Compound; Space group; Case; Theory; Remark; Result
hexagonal GaN; P63mc, hexagonal; Mg replacing Ga at a screw-type threading dislocation with a c-type Burgers vector, [0001] Burgers vector, [0001] line, energetically preferred core among those found, defect–defect distance along the line 10.4 Å; r2SCAN; this method missed its lab check in Si; "segregation energy to the dislocation with EF at VBM + 1.02 eV, sign chosen so that positive means attraction 0.96 eV; segregation energy to the dislocation with EF at VBM + 2.25 eV, sign chosen so that positive means attraction 0.70 eV"
GaAs; F-43m; Mg on Ga's site at the As core of the 30° Shockley partial, Burgers vector 1/6⟨112⟩, line along ⟨110⟩, glide plane (111), core structure: glide set, with its core atoms paired along the line, one defect per 16.0 Å of line; HSE06 on r2SCAN geometries; "the same calculation in r2SCAN missed its lab check in Si; includes the potential of a charged line, which depends on the cell"; binding energy to the dislocation in charge state -1 (positive = attractive) 0.58 eV
cubic Si; Fd-3m, cubic; Ga dopant on the Si lattice site at the positive (interstitial) Frank partial, Burgers vector 1/3⟨111⟩, line along ⟨110⟩, fault plane (111), core structure: 5/7 ring, with every atom fourfold, one defect per 15.4 Å of line; HSE06 on r2SCAN geometries; the same calculation in r2SCAN missed its lab check; "segregation energy to the dislocation with EF at VBM + 0.19 eV, sign chosen so that positive means attraction 1.06 eV; segregation energy to the dislocation with EF at VBM + 0.8 eV, sign chosen so that positive means attraction 0.53 eV"
cubic Ge; Fd-3m, cubic; P replacing Ge at the 90° Lomer dislocation, Burgers vector 1/2⟨110⟩, line along ⟨110⟩, glide plane (001), core structure: 5/7 ring, one defect per 16.1 Å of line; r2SCAN; "this method missed its lab check in Si; the clean dislocation would itself be charged; the crystal between the cell's cores is strongly sheared"; binding energy to the dislocation in charge state +1 (positive = attractive) 0.76 eV
SiC; F-43m; Al on Si's site at the C core of the Lomer edge dislocation, Burgers vector 1/2⟨110⟩, line along ⟨110⟩, glide plane (001), core structure: 5/7 ring, one defect per 12.3 Å of line; dielectric-dependent r2SCAN hybrid on r2SCAN geometries; "the same calculation in r2SCAN missed its lab check in Si; the crystal between the cell's cores is strongly sheared"; binding energy to the dislocation in charge state -1 (positive = attractive) 1.26 eV
cubic W; Im-3m, cubic; zirconium replacing tungsten at the pure edge (1/2)⟨111⟩ dislocation, b = 1/2⟨111⟩, ξ ∥ ⟨112⟩, (110) glide plane, defect repeated periodically every 7.7 Å along the line; RPBE on PBEsol geometries; the same calculation in r2SCAN missed its lab check; defect–dislocation binding energy, positive for attraction 1.20 eV
hexagonal Ru; P63/mmc, hexagonal; fluorine interstitial at an ⟨a⟩ edge dislocation with (0001) glide plane, dislocation with 1/3⟨11-20⟩ Burgers vector on the (0001) slip plane, line parallel to ⟨1-100⟩, supercell length 9.3 Å per defect along the line; r2SCAN on PBEsol geometries; this method missed its lab check in other metals; defect–dislocation binding energy, positive for attraction 4.11 eV
cubic Cu; Fm-3m, cubic; substitutional Mo (Cu site) at the 1/2⟨110⟩ dislocation of 60° character, b = 1/2⟨110⟩, ξ ∥ ⟨110⟩, (111) glide plane, defect repeated periodically every 7.6 Å along the line; r2SCAN on PBEsol geometries; this method missed its lab check; defect–dislocation binding energy, positive for attraction 0.18 eV